{"compound": "hexagonal Cu6Si4Sr", "space_group": "P-6m2", "method": "r²SCAN", "L* (CIELAB colour)": 82, "colour parameter a*": 2, "color parameter b*": 6, "chroma in the CIE L*a*b* colour space": 7}
{"compound": "Sr3Au4Sn2", "space_group": "C2/m", "method": "r²SCAN", "L* (CIELAB colour)": 77, "colour parameter a*": -1, "color parameter b*": 0.00, "chroma in the CIE L*a*b* colour space": 1}
{"compound": "ScAlGe", "space_group": "Cmcm", "method": "r²SCAN", "L* (CIELAB colour)": 78, "colour parameter a*": 0.00, "color parameter b*": 2, "chroma in the CIE L*a*b* colour space": 2}
{"compound": "trigonal CaLi3Zn8", "space_group": "P3m1", "method": "r²SCAN", "L* (CIELAB colour)": 87, "colour parameter a*": 0.00, "color parameter b*": 0.00, "chroma in the CIE L*a*b* colour space": 0.00}
{"compound": "orthorhombic DyGaNi", "space_group": "Pnma", "method": "r²SCAN", "L* (CIELAB colour)": 78, "colour parameter a*": 1, "color parameter b*": 7, "chroma in the CIE L*a*b* colour space": 7}
{"compound": "ScPdZnGa", "space_group": "F-43m", "method": "r²SCAN", "L* (CIELAB colour)": 75, "colour parameter a*": 5, "color parameter b*": 14, "chroma in the CIE L*a*b* colour space": 15}
{"compound": "hexagonal B4CrTa", "space_group": "P6/mmm", "method": "r²SCAN", "L* (CIELAB colour)": 80, "colour parameter a*": 4, "color parameter b*": 7, "chroma in the CIE L*a*b* colour space": 9}
{"compound": "Mg4Rh7As6", "space_group": "Im-3m", "method": "r²SCAN", "L* (CIELAB colour)": 77, "colour parameter a*": 7, "color parameter b*": -2, "chroma in the CIE L*a*b* colour space": 7}
{"compound": "rhombohedral Ge3Sc8SiTe4", "space_group": "R-3m", "method": "r²SCAN", "L* (CIELAB colour)": 69, "colour parameter a*": 4, "color parameter b*": 0.00, "chroma in the CIE L*a*b* colour space": 4}
{"compound": "tetragonal Ca2Pd3PtSb4", "space_group": "P-4m2", "method": "r²SCAN", "L* (CIELAB colour)": 73, "colour parameter a*": 14, "color parameter b*": 13, "chroma in the CIE L*a*b* colour space": 19}
{"compound": "tetragonal ordered Pd3Sn0.75Si0.25", "space_group": "P4/mmm", "method": "r²SCAN", "L* (CIELAB colour)": 86, "colour parameter a*": -1, "color parameter b*": 4, "chroma in the CIE L*a*b* colour space": 4}
{"compound": "tetragonal AuBa2Ge3In4", "space_group": "P-4m2", "method": "r²SCAN", "L* (CIELAB colour)": 80, "colour parameter a*": -1, "color parameter b*": 0.00, "chroma in the CIE L*a*b* colour space": 1}
{"compound": "cubic AuIrMg2", "space_group": "Fm-3m", "method": "r²SCAN", "L* (CIELAB colour)": 84, "colour parameter a*": 1, "color parameter b*": 6, "chroma in the CIE L*a*b* colour space": 7}
{"compound": "orthorhombic MgSb2Sr", "space_group": "Pnma", "method": "r2SCAN+rVV10", "L* (CIELAB colour)": 65, "colour parameter a*": 6, "color parameter b*": -2, "chroma in the CIE L*a*b* colour space": 6}
{"compound": "tetragonal Ag3In4PdSr2", "space_group": "P-4m2", "method": "r²SCAN", "L* (CIELAB colour)": 89, "colour parameter a*": -4, "color parameter b*": 13, "chroma in the CIE L*a*b* colour space": 13}
{"compound": "hexagonal CoMg3Rh2Sn3", "space_group": "P-62m", "method": "r²SCAN", "L* (CIELAB colour)": 75, "colour parameter a*": 7, "color parameter b*": 7, "chroma in the CIE L*a*b* colour space": 10}
{"compound": "YbPdPb", "space_group": "P-62m", "method": "r²SCAN", "L* (CIELAB colour)": 80, "colour parameter a*": -2, "color parameter b*": 6, "chroma in the CIE L*a*b* colour space": 6}
{"compound": "cubic FeNi2S4", "space_group": "Fd-3m", "method": "r²SCAN", "L* (CIELAB colour)": 76, "colour parameter a*": -4, "color parameter b*": 6, "chroma in the CIE L*a*b* colour space": 7}
{"compound": "monoclinic Au3YZn9", "space_group": "C2/m", "method": "r²SCAN", "L* (CIELAB colour)": 83, "colour parameter a*": 6, "color parameter b*": 9, "chroma in the CIE L*a*b* colour space": 11}
{"compound": "tetragonal Ir2Si2Y", "space_group": "P4/nmm", "method": "r²SCAN", "L* (CIELAB colour)": 76, "colour parameter a*": 0.00, "color parameter b*": 5, "chroma in the CIE L*a*b* colour space": 6}
{"compound": "hexagonal LaP2Pd2Sr", "space_group": "P63/mmc", "method": "r²SCAN", "L* (CIELAB colour)": 72, "colour parameter a*": 0.00, "color parameter b*": 9, "chroma in the CIE L*a*b* colour space": 9}
{"compound": "rhombohedral C2HfTi2", "space_group": "R-3m", "method": "r²SCAN", "L* (CIELAB colour)": 72, "colour parameter a*": 0.00, "color parameter b*": 1, "chroma in the CIE L*a*b* colour space": 1}
{"compound": "Ba3Ga2Al3", "space_group": "Cmcm", "method": "r²SCAN", "L* (CIELAB colour)": 75, "colour parameter a*": -1, "color parameter b*": -2, "chroma in the CIE L*a*b* colour space": 2}
{"compound": "orthorhombic AuNiSr2", "space_group": "Amm2", "method": "r²SCAN", "L* (CIELAB colour)": 77, "colour parameter a*": 0.00, "color parameter b*": -2, "chroma in the CIE L*a*b* colour space": 2}